(100)-oriented TiO2/ZrO2 superlattice in the rutile structure, stress-free P2 phase, 3/1 cation-plane repeat, a, b, c directions of ideal rutile
functional: PBEsol
remark: not checked against measurements
unit-cell edge length a: 4.658 Å
lattice constant b: 4.650 Å
c-axis lattice constant: 3.048 Å
V/Z: 33.01 Å³
max(abs(α − 90°), abs(β − 90°), abs(γ − 90°)): 0.4 degrees

reaction intermediate of MoCl4 + AlH3 → MoHCl3 + AlH2Cl (ligand exchange, gas phase), spin multiplicity 3, containing both old and new bonds
functional: ωB97M-V//ωB97X-D3(BJ)
remark: not checked against measurements
relative enthalpy at 298 K (vs. separated reactants): -114.1 kJ/mol

amorphous indium gallium zinc oxide with an atomic ratio of In:Ga:Zn = 4:2:3, O atom (bonded to 2 In, 1 Ga and 1 Zn; 2.81 Å from the defect) at interstitial H (charge -1; as a hydroxyl; nearest metals Zn at 2.7 Å, Ga at 2.7 Å, Zn at 2.7 Å, In at 2.8 Å and In at 3.0 Å)
functional: r2SCAN
remark: such values missed their lab check; a learned potential made the glass; metals trap two of the electrons, and in HSE06 such forms are almost never as stable as charge +1; includes a lasting rearrangement of the glass
electric quadrupole coupling constant C_Q of the O-17 nucleus: 2.49 MHz
ηQ: 0.86

amorphous Ga-Zn oxide (Ga:Zn = 2:1), O atom (bonded to 2 Ga and 1 Zn at 1.83 to 1.98 Å) (the higher in coupling of 2 such), defect-free, quenched sample 2
functional: r2SCAN
remark: such values missed their lab check; a learned potential made the glass
electric quadrupole coupling constant C_Q of the O-17 nucleus: 5.43 MHz
ηQ: 0.68

amorphous Al2O3 with 7.2×10¹⁴ OH/cm², reaction Ru(tmm)(CO)3 → Ru(tmm)(CO)2* + CO (Ru(tmm)(CO)3 = tricarbonyl(trimethylenemethane)ruthenium) at a full inhibitor layer of acetylacetone (enol) (bound by Hacac + OH* → C5H7O2* + H2O; 3.6 per nm²), less one molecule per cell,, 1.11 nm² supercell, gas pressure 10 Pa
functional: transition-state theory on r²SCAN+rVV10
remark: not checked against measurements; an unconfirmed saddle; one patch of a glass that a learned potential made; the slab has a lower form; with estimated vibrations
lg(A/s⁻¹) for the forward reaction of the adsorbed reactant, T = 250 °C: 13.4
base-10 logarithm of the unimolecular rate constant from the adsorbed state in s⁻¹ at 250 °C: -7.1

gas-phase dissociation HfCl3(dmp) → HfCl3 + dmp, dmp: 3-dimethylaminopropyl
functional: ωB97M-V//ωB97X-D3(BJ)
remark: not checked against measurements
0 K bond dissociation energy: 4.22 eV

single Ru adatom on bare CoSi2(111), ending in a Si-Co-Si trilayer, unreacted with the surface
functional: RPBE
remark: the same calculation in r2SCAN+rVV10 missed its lab check
energy released on adsorbing a free atom from vacuum (positive if exothermic): 6.16 eV

SiGe (F-43m) with In on 0.926% of the Ge sites (2.2×10²⁰ cm⁻³), ordered alloy, periodic array of neutral dopants, at the undoped r2SCAN lattice, site symmetry -43m
functional: r2SCAN
remark: not checked against measurements
average In nearest-neighbor distance: 2.519 Å
displacement of the In atom from its ideal lattice site: 0.00 Å
avg. NN bond length of the replaced host atom (undoped): 2.402 Å

amorphous In-Ga-O with In:Ga = 1:5, Ga atom (neighbours O at 1.87, 1.88 and 1.88 Å; nearest metal Ga at 3.12 Å; 1.55 Å from the defect) with the most spin in its sphere at an O vacancy (charge +1; the missing O was bonded to 3 Ga; nearest metals Ga at 1.5 Å, Ga at 2.4 Å, Ga at 2.7 Å, Ga at 2.8 Å and Ga at 3.1 Å)
functional: r2SCAN
remark: a learned potential made the glass; it may ionize in a larger cell; this form is never the stable one in HSE06
s-orbital spin population in the atom's PAW sphere: 0.171 electrons
p spin population ρp inside the atom's PAW sphere: 0.101 electrons
d component of the site-projected spin magnetisation (PAW sphere): 0.000 electrons

hydroxyl-covered monoclinic HfO2(-111) with OH densities of 2.3 nm⁻² (terminal) and 2.3 nm⁻² (bridging), surface O atom (bonded to Hf, and to Zr of the adsorbate; accepting an H bond from O; level with the adsorbate-free surface's top heavy atom) beside the adsorbed product of the step O-H* + Zr(NMe2)4 → O-Zr(NMe2)3* + HNMe2, θ = 0.76 nm⁻²
functional: HSE06 ΔSCF on r²SCAN+rVV10 geometries
remark: its lab check passed, but had no case like this; the product may have lower forms
O 1s XPS binding energy referred to the vacuum level of the surface before adsorption and calibrated to a single measured peak: 534.92 eV
XPS chemical shift of O 1s from the substrate component: -0.27 eV

Al(CH2)(CH3)2 + HCl abstraction channel of the gas-phase Cl + Al(CH3)3 reaction
functional: PW6B95-D3(BJ) on a saddle from the learned potential OrbMol-v2
remark: not checked against measurements; DFT didn't confirm this saddle
relative electronic energy of the doublet TS (separated reactants = 0): -37.3 kJ/mol

the gas-phase dissociative ionization e⁻ + SnMe(NMe2)2 → SnMe(NMe2) + NMe2⁺ + 2 e⁻
functional: B2GP-PLYP-D3(BJ)//ωB97X-D3(BJ)
remark: not checked against measurements; a ground state's spin is unsure; the ion is taken intact, though it has a lower isomer
reaction threshold energy from thermochemistry at 0 K: 9.82 eV

ZB GaN containing 66.7% scandium (cation basis), fully relaxed, single Sc32Ga16N48 SQS
functional: HSE06 on r²SCAN+rVV10 geometries
remark: not checked against measurements
energy relative to the wurtzite phase: 171.6 meV per formula unit

zinc blende GaN with Ca on 16.7% of the cation sites and Ta on 8.33% of the cation sites, stress-free, one quasi-random Ga36Ca8Ta4N48 cell
functional: LDA
remark: not checked against measurements
energy relative to the wurtzite phase: 85.0 meV per formula unit

gaseous Co(SiCl3)(CO)⁻, doublet, anion of: carbonyl(trichlorosilyl)cobalt
functional: ωB97X-D3(BJ)
energy of zero-point vibrations: 0.362 eV
min. harmonic vib. freq.: 33 cm⁻¹
highest vibrational frequency in the harmonic approximation: 1997 cm⁻¹

zinc-blende silicon carbide, Br_C, q = +3
functional: r²SCAN + T-matrix
remark: not checked against measurements; the defect's scattering is probably a little low; a weak resonance can come from the cell's size
phonon-scattering resonance frequency f_res: 5.0 THz

SrCu2Si2 (strontium copper silicide) [I4/mmm]
functional: r²SCAN with spin–orbit coupling + Boltzmann transport
remark: the same calculation in r2SCAN missed its lab check
phonon-limited electrical resistivity along a at 373 K: 15.2 μΩ·cm
phonon-limited electrical resistivity along c at 373 K: 10.1 μΩ·cm
phonon-limited electrical resistivity at 373 K, averaged over directions: 13.0 μΩ·cm

bare W(110) surface, reaction HfCl4 → HfCl3* + Cl* at a full inhibitor layer of methanethiol (bound by MeSH → CH3S* + ½ H2; 8.1 per nm²), less one molecule per cell,, 1.48 nm² supercell, gas pressure 10 Pa
functional: transition-state theory on optB88-vdW//r²SCAN+rVV10
remark: not checked against measurements; a higher saddle may lie on the way; a lower path may exist; an unconfirmed saddle; other bonds change too; the inhibitors move aside, over an unknown barrier; the reference layer relaxed to a lower form; with estimated vibrations
base-10 logarithm of the unimolecular rate constant from the adsorbed state in s⁻¹ at 250 °C: 11.8
log10 of the site-normalized forward reaction rate in s⁻¹ at 250 °C, treating the reaction as irreversible: 3.4

wurtzite Al0.67Sc0.33N with As on 4.17% of the anion sites, stress-free, one quasi-random Al32Sc16N46As2 cell
functional: LDA
static dielectric constant in the c-plane, strain-clamped: 10.47
static dielectric constant parallel to c at constant strain, ε∥^S: 13.57

the reaction AlH(CH3)2* → AlH(CH3)* + CH3* on Al-terminated θ-CuAl2(001) precovered with 21.9 Cu per nm², 1.46 nm² cell
functional: RPBE//rev-vdW-DF2
remark: the surface itself rearranges; the layer rearranges into a lower form than its reference; it may split as it lands; the layer has a lower arrangement that the search missed; counts from the reactant's rearranged layer; the top may be too high, as its layer is in a higher form than the reactant's; the layer is metastable
forward activation barrier from the adsorbed reactant: 1.13 eV

gas-phase dissociation BMe2(StBu) → BMe(StBu) + CH3
functional: ωB97M-V//ωB97X-D3(BJ)
remark: not checked against measurements
0 K bond dissociation energy: 4.26 eV

ruthenium aluminide [Pm-3m], Ni substituting for Ru at the (110) antiphase boundary, fault vector 1/2[1-11], slid laterally off the ideal configuration
functional: r2SCAN
nearest-neighbor distance of Ni on the site nearest the fault plane: 2.547 Å
Ni nearest-neighbour distance far from the fault plane: 2.582 Å
ΔV_rel at a site remote from the fault plane: -2.6 Å³

substitutional N at the O site in a-InGaZnO with In:Ga:Zn = 1:1:4, for EF at the conduction band minimum and ½N2 and ½O2 reservoirs, at the oxygen site formerly bound to gallium at 1.84 and 1.88 Å and zinc at 2.02 and 2.25 Å
functional: HISS
remark: a learned potential made the glass; not checked against measurements, and a related check on crystals missed; one site in one model
formation energy of the defect in the +1 charge state: 5.54 eV

amorphous InGaZnO4 cooled from the melt at 3 K/ps, O atom (bonded to 2 Ga and 1 Zn; to 3 Ga without the defect; 2.70 Å from the defect) at an O vacancy (charge +2; the missing O was bonded to 1 In, 1 Ga and 2 Zn; nearest metals Zn at 2.1 Å, Zn at 2.3 Å, In at 2.5 Å, Zn at 3.0 Å and Ga at 3.1 Å)
functional: r2SCAN
remark: such values missed their lab check; a learned potential made the glass; includes a lasting rearrangement of the glass
electric quadrupole coupling constant C_Q of the O-17 nucleus: 3.64 MHz
ηQ: 0.71